DFT results

Within HSE06 + spin-orbit coupling, InP/InAs0.875P0.125 on InP(001) is found to have a conduction-band edge of InAs0.875P0.125 above that of InP of -0.408 eV, a valence-band edge of InP above that of InAs0.875P0.125 of -0.529 eV, a computed band gap E_g of InP of 1.384 eV and a computed band gap E_g of InAs0.875P0.125 of 0.447 eV. the In0.75Al0.0625Ga0.1875P–GaAs heterointerface, coherently strained to (001)-oriented GaAs was studied in HSE06 + spin-orbit coupling, where its conduction-band edge of GaAs above that of In0.75Al0.0625Ga0.1875P equals 0.000 eV, its valence-band edge of In0.75Al0.0625Ga0.1875P above that of GaAs equals -0.402 eV, its computed band gap E_g of In0.75Al0.0625Ga0.1875P equals 1.706 eV and its computed band gap E_g of GaAs equals 1.304 eV. β-Al0.75Ga1.25O3/β-Al0.25Ga1.75O3 on β-Al0.75Ga1.25O3(−201) was studied in a dielectric-dependent hybrid + spin-orbit coupling, where its conduction-band edge of β-Al0.25Ga1.75O3 above that of β-Al0.75Ga1.25O3 equals -0.410 eV, its computed band gap E_g of β-Al0.75Ga1.25O3 equals 5.946 eV and its computed band gap E_g of β-Al0.25Ga1.75O3 equals 5.419 eV. Within a dielectric-dependent hybrid + spin-orbit coupling, KTaO3/La0.5Y0.5Al0.25Sc0.75O3 on PrScO3(001) (remark: this method failed a lab check: barrier for electrons) is found to have a conduction-band edge of La0.5Y0.5Al0.25Sc0.75O3 above that of KTaO3 of 2.605 eV. CdSe/MgSe0.625Te0.375 on GaSb(001) was studied in HSE06 + spin-orbit coupling, where its conduction-band edge of MgSe0.625Te0.375 above that of CdSe equals 1.365 eV, its valence-band edge of CdSe above that of MgSe0.625Te0.375 equals 0.071 eV, its computed band gap E_g of CdSe equals 1.388 eV and its computed band gap E_g of MgSe0.625Te0.375 equals 2.824 eV. In0.0625Ga0.9375P/Al0.0625Ga0.9375As0.3125P0.6875 on In0.125Ga0.875P(001) was studied in HSE06 + spin-orbit coupling, where its conduction-band edge of Al0.0625Ga0.9375As0.3125P0.6875 above that of In0.0625Ga0.9375P equals 0.071 eV, its valence-band edge of In0.0625Ga0.9375P above that of Al0.0625Ga0.9375As0.3125P0.6875 equals -0.147 eV, its computed band gap E_g of In0.0625Ga0.9375P equals 2.136 eV and its computed band gap E_g of Al0.0625Ga0.9375As0.3125P0.6875 equals 2.061 eV. the GaSb–Cd0.625Mg0.375Se0.8125Te0.1875 heterointerface, coherently strained to (110)-oriented GaSb was studied in HSE06 + spin-orbit coupling (remark: this method failed a lab check: barrier for electrons), where its conduction-band edge of Cd0.625Mg0.375Se0.8125Te0.1875 above that of GaSb equals -0.278 eV. Within HSE06 + spin-orbit coupling, the Mg0.75Zn0.25Se–CdS heterointerface, coherently strained to (110)-oriented InP is found to have a conduction-band edge of CdS above that of Mg0.75Zn0.25Se of -0.963 eV, a valence-band edge of Mg0.75Zn0.25Se above that of CdS of -0.043 eV, a computed band gap E_g of Mg0.75Zn0.25Se of 3.093 eV and a computed band gap E_g of CdS of 2.087 eV. SrHf0.5Ti0.5O3/LaScO3 on NdScO3(001) was studied in a dielectric-dependent hybrid + spin-orbit coupling (remark: this method failed a lab check: barrier for electrons), where its conduction-band edge of LaScO3 above that of SrHf0.5Ti0.5O3 equals 1.611 eV. the Mg0.875Cd0.125S–GaAs heterointerface, coherently strained to (110)-oriented GaAs was studied in HSE06 + spin-orbit coupling (remark: this method failed a lab check: barrier for electrons), where its conduction-band edge of GaAs above that of Mg0.875Cd0.125S equals -0.350 eV. Within a dielectric-dependent hybrid + spin-orbit coupling, the KSb0.75Ta0.25O3–CaZrO3 heterointerface, coherently strained to (001)-oriented SrTiO3 (remark: this method failed a lab check: barrier for electrons) is found to have a conduction-band edge of CaZrO3 above that of KSb0.75Ta0.25O3 of 2.924 eV. Within HSE06 + spin-orbit coupling, the In0.1875Al0.625Ga0.1875As–InP heterointerface, coherently strained to (001)-oriented InP is found to have a conduction-band edge of InP above that of In0.1875Al0.625Ga0.1875As of -0.415 eV, a valence-band edge of In0.1875Al0.625Ga0.1875As above that of InP of 0.213 eV, a computed band gap E_g of In0.1875Al0.625Ga0.1875As of 1.586 eV and a computed band gap E_g of InP of 1.384 eV. Within HSE06 + spin-orbit coupling, In0.625Ga0.375P/InP on In0.8125Al0.1875P(001) is found to have a conduction-band edge of InP above that of In0.625Ga0.375P of -0.133 eV, a valence-band edge of In0.625Ga0.375P above that of InP of 0.019 eV, a computed band gap E_g of In0.625Ga0.375P of 1.520 eV and a computed band gap E_g of InP of 1.405 eV. Within HSE06 + spin-orbit coupling, the Ga0.0625Al0.9375Sb–Ga0.625In0.375Sb heterointerface, coherently strained to (001)-oriented InAs0.625Sb0.375 is found to have a conduction-band edge of Ga0.625In0.375Sb above that of Ga0.0625Al0.9375Sb of -0.659 eV, a valence-band edge of Ga0.0625Al0.9375Sb above that of Ga0.625In0.375Sb of -0.406 eV, a computed band gap E_g of Ga0.0625Al0.9375Sb of 1.326 eV and a computed band gap E_g of Ga0.625In0.375Sb of 0.261 eV. the GaAs–Al0.875Ga0.125As0.875P0.125 heterointerface, coherently strained to (110)-oriented GaAs was studied in HSE06 + spin-orbit coupling, where its conduction-band edge of Al0.875Ga0.125As0.875P0.125 above that of GaAs equals 0.117 eV, its valence-band edge of GaAs above that of Al0.875Ga0.125As0.875P0.125 equals 0.559 eV, its computed band gap E_g of GaAs equals 1.304 eV and its computed band gap E_g of Al0.875Ga0.125As0.875P0.125 equals 1.980 eV. Within a dielectric-dependent hybrid + spin-orbit coupling, the Pb0.5Sr0.5ZrO3–LaScO3 heterointerface, coherently strained to (001)-oriented Pb0.5Sr0.5ZrO3 (remark: this method failed a lab check: barrier for electrons) is found to have a conduction-band edge of LaScO3 above that of Pb0.5Sr0.5ZrO3 of 1.052 eV. the β-AlGa0.5In0.5O3–β-Ga1.75Al0.25O3 heterointerface, coherently strained to (−201)-oriented β-Ga2O3 was studied in a dielectric-dependent hybrid + spin-orbit coupling, where its conduction-band edge of β-Ga1.75Al0.25O3 above that of β-AlGa0.5In0.5O3 equals -0.132 eV, its computed band gap E_g of β-AlGa0.5In0.5O3 equals 5.128 eV and its computed band gap E_g of β-Ga1.75Al0.25O3 equals 5.247 eV. GaSb/InAs on In0.0625Al0.9375Sb(001) was studied in HSE06 + spin-orbit coupling, where its conduction-band edge of InAs above that of GaSb equals -0.789 eV, its valence-band edge of GaSb above that of InAs equals 0.511 eV, its computed band gap E_g of GaSb equals 0.417 eV and its computed band gap E_g of InAs equals 0.139 eV. Experimentally, the interface of GaSb with InAs has a conduction band offset of 0.88 eV (in size) and a valence band offset of 0.51 eV (GaSb's edge is the higher, (001) face). the GaAs–Hg0.5Mg0.5S0.875Te0.125 heterointerface, coherently strained to (110)-oriented Cd0.625Mg0.375S was studied in HSE06 + spin-orbit coupling (remark: this method failed a lab check: barrier for electrons), where its conduction-band edge of Hg0.5Mg0.5S0.875Te0.125 above that of GaAs equals -0.123 eV. Within HSE06 + spin-orbit coupling, the AlSb0.625As0.375–GaSb0.875As0.125 heterointerface, coherently strained to (001)-oriented InP is found to have a conduction-band edge of GaSb0.875As0.125 above that of AlSb0.625As0.375 of -0.069 eV, a valence-band edge of AlSb0.625As0.375 above that of GaSb0.875As0.125 of -0.685 eV, a computed band gap E_g of AlSb0.625As0.375 of 1.414 eV and a computed band gap E_g of GaSb0.875As0.125 of 0.659 eV. NaSbO3/SrGeO3 on NaSbO3(001) was studied in a dielectric-dependent hybrid + spin-orbit coupling (remark: this method failed a lab check: barrier for electrons), where its conduction-band edge of SrGeO3 above that of NaSbO3 equals -0.390 eV. the AlSb0.125As0.875–In0.25Al0.125Ga0.625As heterointerface, coherently strained to (001)-oriented AlSb0.125As0.875 was studied in HSE06 + spin-orbit coupling, where its conduction-band edge of In0.25Al0.125Ga0.625As above that of AlSb0.125As0.875 equals -0.332 eV, its valence-band edge of AlSb0.125As0.875 above that of In0.25Al0.125Ga0.625As equals -0.310 eV, its computed band gap E_g of AlSb0.125As0.875 equals 1.745 eV and its computed band gap E_g of In0.25Al0.125Ga0.625As equals 1.103 eV. the InAs–Al0.875In0.125Sb heterointerface, coherently strained to (001)-oriented InAs was studied in HSE06 + spin-orbit coupling, where its conduction-band edge of Al0.875In0.125Sb above that of InAs equals 1.356 eV, its valence-band edge of InAs above that of Al0.875In0.125Sb equals -0.340 eV, its computed band gap E_g of InAs equals 0.300 eV and its computed band gap E_g of Al0.875In0.125Sb equals 1.315 eV. GaAs0.875Sb0.125/GaAs on GaAs0.875Sb0.125(110) was studied in HSE06 + spin-orbit coupling, where its conduction-band edge of GaAs above that of GaAs0.875Sb0.125 equals -0.002 eV, its valence-band edge of GaAs0.875Sb0.125 above that of GaAs equals 0.135 eV, its computed band gap E_g of GaAs0.875Sb0.125 equals 0.992 eV and its computed band gap E_g of GaAs equals 1.126 eV. the Zn0.9375Cd0.0625Se0.1875Te0.8125–Hg0.375Cd0.625S0.625Se0.0625Te0.3125 heterointerface, coherently strained to (001)-oriented GaSb was studied in HSE06 + spin-orbit coupling, where its conduction-band edge of Hg0.375Cd0.625S0.625Se0.0625Te0.3125 above that of Zn0.9375Cd0.0625Se0.1875Te0.8125 equals -1.300 eV, its valence-band edge of Zn0.9375Cd0.0625Se0.1875Te0.8125 above that of Hg0.375Cd0.625S0.625Se0.0625Te0.3125 equals 0.279 eV, its computed band gap E_g of Zn0.9375Cd0.0625Se0.1875Te0.8125 equals 1.730 eV and its computed band gap E_g of Hg0.375Cd0.625S0.625Se0.0625Te0.3125 equals 0.709 eV. Within HSE06 + spin-orbit coupling, the Al0.375In0.625P–Al0.75In0.25P heterointerface, coherently strained to (001)-oriented GaAs is found to have a conduction-band edge of Al0.75In0.25P above that of Al0.375In0.625P of -0.319 eV, a valence-band edge of Al0.375In0.625P above that of Al0.75In0.25P of 0.183 eV, a computed band gap E_g of Al0.375In0.625P of 2.185 eV and a computed band gap E_g of Al0.75In0.25P of 2.049 eV. Within HSE06 + spin-orbit coupling, GaAs/In0.0625Al0.9375P0.625Sb0.375 on GaAs(001) is found to have a conduction-band edge of In0.0625Al0.9375P0.625Sb0.375 above that of GaAs of -0.011 eV, a valence-band edge of GaAs above that of In0.0625Al0.9375P0.625Sb0.375 of -0.014 eV, a computed band gap E_g of GaAs of 1.304 eV and a computed band gap E_g of In0.0625Al0.9375P0.625Sb0.375 of 1.280 eV. Within HSE06 + spin-orbit coupling, the AlP0.375As0.625–Ge heterointerface, coherently strained to (110)-oriented Ge (remark: this method failed a lab check: barrier for electrons) is found to have a conduction-band edge of Ge above that of AlP0.375As0.625 of 0.114 eV. Within a dielectric-dependent hybrid + spin-orbit coupling, the β-Ga1.5In0.5O3–β-Al0.75In0.5Ga0.75O3 heterointerface, coherently strained to (−201)-oriented β-Al0.75In0.5Ga0.75O3 is found to have a conduction-band edge of β-Al0.75In0.5Ga0.75O3 above that of β-Ga1.5In0.5O3 of 0.364 eV, a computed band gap E_g of β-Ga1.5In0.5O3 of 4.542 eV and a computed band gap E_g of β-Al0.75In0.5Ga0.75O3 of 4.957 eV. Within HSE06 + spin-orbit coupling, the GaSb–InAs0.1875P0.625Sb0.1875 heterointerface, coherently strained to (001)-oriented GaSb is found to have a conduction-band edge of InAs0.1875P0.625Sb0.1875 above that of GaSb of -0.562 eV, a valence-band edge of GaSb above that of InAs0.1875P0.625Sb0.1875 of 0.549 eV, a computed band gap E_g of GaSb of 0.589 eV and a computed band gap E_g of InAs0.1875P0.625Sb0.1875 of 0.576 eV. the CdTe–Cd0.625Hg0.375Te heterointerface, coherently strained to (110)-oriented CdTe was studied in HSE06 + spin-orbit coupling, where its conduction-band edge of Cd0.625Hg0.375Te above that of CdTe equals -0.469 eV, its valence-band edge of CdTe above that of Cd0.625Hg0.375Te equals -0.194 eV, its computed band gap E_g of CdTe equals 1.266 eV and its computed band gap E_g of Cd0.625Hg0.375Te equals 0.603 eV. the GaSb0.8125As0.1875–GaSb0.9375As0.0625 heterointerface, coherently strained to (001)-oriented AlP0.1875Sb0.8125 was studied in HSE06 + spin-orbit coupling, where its conduction-band edge of GaSb0.9375As0.0625 above that of GaSb0.8125As0.1875 equals 0.155 eV, its valence-band edge of GaSb0.8125As0.1875 above that of GaSb0.9375As0.0625 equals -0.088 eV, its computed band gap E_g of GaSb0.8125As0.1875 equals 0.530 eV and its computed band gap E_g of GaSb0.9375As0.0625 equals 0.597 eV.